Calculated properties

SevenNet-0 (machine-learned potential) run on Hf3PTe3 in P2_1/m finished: V/N = 25 Å³ per atom
PET-MAD-S 1.6 (machine-learned potential) run on CsKTaBr4I2 in I-4m2 finished: V/N = 37 Å³ per atom
MACE-MPA-0 (machine-learned potential) run on PdRh2 in P-3m1 finished: V/N = 15 Å³ per atom
Stillinger-Weber (force field) run on Zn2CdS3 in Cmc21 finished: V/N = 21 Å³ per atom